Calculated properties

When Pt₂GeSi (P4/mmm, no. 123) is calculated with DFT-PBEsol, the ρ is 13.39 g cm⁻³, the mean nearest-neighbour distance is 2.631 Å, the unit cell dimension a is 2.971 Å, the c lattice constant is 6.896 Å and the ⟨d⟩ from the Pt site to its 14 NNs is 2.900 Å.
When Ca₂PBr (R3̄m, no. 166) is calculated with DFT-PBEsol, the ρ is 3.025 g cm⁻³, the mean nearest-neighbour distance is 2.892 Å, the unit cell dimension a is 4.179 Å, the c lattice constant is 20.80 Å and the ⟨d⟩ from the Br site to its 6 NNs is 3.160 Å.